{"formula": "gas-phase reaction MoO2Br2 + Si(NH2)4 → MoO2(NHSi(NH2)3)Br + HBr", "case": "second reactant: a molecular model of an amino group; surface modeled: silicon nitride", "xc": "ωB97M-V//ωB97X-D3(BJ)", "remark": "not checked against measurements; the pair has a much lower bound form, so the molecule may stay on the site instead; the new group bends back onto the metal, which a surface may not allow", "reaction enthalpy at 298 K [kJ/mol]": 3.8, "Gibbs energy of reaction at 100 °C and 1 bar [kJ/mol]": 13.7, "Gibbs energy of reaction at 200 °C and 1 bar [kJ/mol]": 16.9, "Gibbs energy of reaction at 300 °C and 1 bar [kJ/mol]": 20.1, "Gibbs energy of reaction at 400 °C and 1 bar [kJ/mol]": 23.3}
{"formula": "intermediate in the aqueous cleavage of the Zn-O bond of Zn(OH)(H2O)2-OZn(OH)(H2O)2 (a cluster model of an oxide of In, Ga, Zn or Sn, such as IGZO or ITO) by HO2⁻ (keeping its O-O bond)", "case": "3 further explicit waters, etchant at 1 mol/L, a path on which the metal first binds the new group; at this point: with the bond whole and a new group other than water on the metal", "xc": "B3LYP-D4/C-PCM", "Zn-O distance (bond to the leaving group) [Å]": 2.009}
{"formula": "acetylacetone (Hacac) adsorbed on the Cu(111) surface", "case": "Hacac: acetylacetone (enol)", "xc": "rev-vdW-DF2", "zero-point energy change on adsorption [eV]": -0.01, "net Bader charge on the adsorbate [e]": -0.07, "work function change on adsorption (one adsorbate per 0.9 nm²) [eV]": -0.98, "highest harmonic wavenumber of the adsorbate [cm-1]": 3123}
{"formula": "polar orthorhombic (Pca21) HfO2 with Ti on 6.25% of the cation sites", "case": "(111) film at +1% biaxial strain, one quasi-random Hf30Ti2O64 cell", "xc": "r2SCAN+rVV10", "mean Bader charge of Ti [e]": 2.36, "mean Bader charge of Hf [e]": 2.73, "mean Bader charge of O [e]": -1.35}
{"formula": "clean Mo(110) surface", "case": "C atom (in C2H6Al; bonded to 3 H and Al, and to Mo of the surface) of the adsorbed product of the step AlMe3 → AlMe2* + Me*, coverage 0.89 per nm²", "xc": "RPBE ΔSCF on r2SCAN+rVV10 geometries", "remark": "its lab check passed, but had no case like this; the product may have lower forms", "core-level C 1s binding energy (from the Fermi level, calibrated to one measured line) [eV]": 283.51}
{"formula": "3C-carborundum", "sg": "F-43m, cubic", "case": "Mn_Si, in its lowest form at each charge", "xc": "DD-r2SCAN", "remark": "not checked against measurements", "transition level above valence band (0/-1) [eV]": 1.79, "pressure coefficient of the transition level's height above the valence band (0/-1) [meV/GPa]": 13, "pressure coefficient of the transition level's depth below the conduction band (0/-1) [meV/GPa]": -15}
{"formula": "H_O substitutional defect at the 180° DW on (21-30) in wz-ZnO", "case": "an IDB* with a kink every 2½ cells, whose step moves those kinks, charge +1, one defect per 89 Å² of wall", "xc": "r2SCAN+rVV10", "shortest bond of H (at its best place at the wall) [Å]": 1.84, "Bader charge of H (at its best place at the wall) [e]": -0.48, "shortest bond of H (in its preferred domain) [Å]": 1.94, "Bader charge of H (in its preferred domain) [e]": -0.50}
{"formula": "one Cu atom on free-standing monolayer 1T-PtSe2 with two Se vacancies, one in each face and as close as they can be", "xc": "r2SCAN+rVV10", "remark": "not checked against measurements; may not be converged; leaving the opening costs more", "barrier to pass through the sheet from where it lands [eV]": 0.89}
{"formula": "gas-phase ion-pair formation e⁻ + TaCl5(SMe2) → TaCl4(SMe2)⁺ + Cl⁻ + e⁻", "xc": "PBE0-D3(BJ)//ωB97X-D3(BJ)", "remark": "not checked against measurements", "thermochemical threshold energy at 0 K [eV]": 6.66}
{"formula": "orthorhombic Pca2_1 HfO2 with Y and Si on 12.5% and 6.25% of the cation sites and compensating V_O on 3.12% of the O sites", "case": "stress-free, one quasi-random Hf26Y4Si2O62 cell", "xc": "r2SCAN meta-GGA", "remark": "not checked against measurements; the polar phase is strongly distorted", "mean optical permittivity": 4.41}
{"formula": "cleavage of the Ge–O bond by HCl in water for the GeF3-OSiH3 cluster model of oxidized SiGe", "case": "3 further explicit waters, etchant at 1 mol/L, its parts already together, associative path", "xc": "PBE0-D3(BJ)/SMD//B3LYP-D4", "remark": "this method missed its lab check", "Gibbs energy of the fifth transition state relative to the separated reactants (Ge-O breaks, 25 °C) [kJ/mol]": 2.4, "Gibbs energy of the product complex relative to the separated reactants (25 °C) [kJ/mol]": -23.4}
{"formula": "CHC dissociation into CH and atomic C on the Al-terminated (001) surface of θ-CuAl2", "xc": "harmonic transition-state theory on RPBE//rev-vdW-DF2", "remark": "the surface itself rearranges", "log10 of the forward rate constant in s⁻¹ (200 °C)": 3.5, "log10 of the forward rate constant in s⁻¹ (300 °C)": 5.2, "log10 of the forward rate constant in s⁻¹ (400 °C)": 6.4}